Simulation summary

- 4H-SiC:Mn (P63mc, [Mn] = 3.0×10²¹ cm⁻³, 6.25% of Si sites), neutral dopants periodically arranged on quasi-cubic sites (4 C neighbors, symmetry 3m), undoped lattice constants from r2SCAN, SOC omitted: r²SCAN (remark: not checked against measurements; another form is close in energy, and other methods may prefer it) magnetic moment per dopant 3 μB, magnetic moment on Mn 3.04 μB, magnetic moment on Mn's neighbors -0.31 μB
- Zn<sub>2</sub>SnO<sub>4</sub> (P<sub>4122</sub>) with W at 1.5×10²¹ cm⁻³ on 12.5% of Sn sites, non-SOC calculation, ordered array of neutral impurities, host at its undoped r2SCAN lattice constants: r²SCAN (remark: not checked against measurements; dopant states pin the Fermi level, so the carrier count is an estimate) magnetic moment per dopant 1.81 μB, magnetic moment on W 1.39 μB, magnetic moment on W's neighbors 0.07 μB
- R3m phase of InGaZnO<sub>4</sub> with tungsten impurities occupying 4% of the indium lattice sites (4.9×10²⁰ per cm³), Ga and Zn in separate layers, periodic neutral dopants, undoped r2SCAN lattice, site symmetry 3m, no SOC: r²SCAN (remark: not checked against measurements; dopant states pin the Fermi level, so the carrier count is an estimate) magnetic moment per dopant 2.21 μB, magnetic moment on W 1.71 μB, magnetic moment on W's neighbors 0.01 μB
- As-doped HfS<sub>2</sub> (P3̅m1), 2.08% As_S, 6.2×10²⁰ cm⁻³, periodically doped bulk layered solid, neutral dopants, cell held at the pristine r2SCAN+rVV10 size and shape, no spin-orbit interaction: HSE06 on r2SCAN+rVV10 geometries (remark: not checked against measurements) magnetic moment per dopant 1 μB, magnetic moment on As 0.30 μB, magnetic moment on As's neighbors 0.06 μB
- 2H-WSe<sub>2</sub>:Re (P63/mmc, 12.5% W-site substitution, [Re] = 2.0×10²¹ cm⁻³), bulk vdW solid, neutral dopant array, undoped-host lattice parameters from r2SCAN+rVV10, site point group mm2, SOC off: HSE06 on r2SCAN+rVV10 geometries (remark: not checked against measurements; another form is close in energy, and other methods may prefer it; unreliable, as the coarse k-mesh may polarize the carriers falsely; its carriers are neither clearly free nor bound) magnetic moment per dopant 0.79 μB, magnetic moment on Re 0.35 μB, magnetic moment on Re's neighbors 0.08 μB
- HfS2 (P-3m1) with P on 5.56% of the S sites (1.7×10²¹ cm⁻³), bulk layered crystal, periodic array of neutral dopants, at the undoped r2SCAN+rVV10 lattice, no spin-orbit coupling: HSE06 on r2SCAN+rVV10 geometries (remark: not checked against measurements) magnetic moment per dopant 1 μB, magnetic moment on P 0.31 μB, magnetic moment on P's neighbors 0.05 μB
- MgZnO<sub>2</sub> (Pmc21) with 6.25% of the Zn sites occupied by Nb (1.3×10²¹ cm⁻³), chemically ordered alloy, periodic neutral impurities, r2SCAN lattice of the undoped host, spin-orbit coupling neglected: HSE06 on r2SCAN geometries (remark: not checked against measurements; unreliable, as the coarse k-mesh may polarize the carriers falsely) magnetic moment per dopant 2.07 μB, magnetic moment on Nb 1.51 μB, magnetic moment on Nb's neighbors 0.10 μB
- Ce-doped α-Ga<sub>2</sub>O<sub>3</sub> (R-3c) with 6.25% of the Ga sites substituted (2.6×10²¹ cm⁻³), non-SOC calculation, ordered array of neutral impurities, host at its undoped r2SCAN lattice constants: TASK on r2SCAN geometries (remark: not checked against measurements; dopant states pin the Fermi level, so the carrier count is an estimate) magnetic moment per dopant 0.93 μB, magnetic moment on Ce 0.87 μB, magnetic moment on Ce's neighbors -0.04 μB